Calculated properties

Within r2SCAN, Ir substituting for Al (Ir_Al) in hexagonal V₂AlC (space group P6₃/mmc, hexagonal) is found to have a magnetic moment on the Ir atom of 0 Bohr magnetons, a trace of the relaxation volume tensor of 0.9 Å3, a nearest Ir–V separation of 2.74 Å and a nearest Ir–Al separation of 2.78 Å.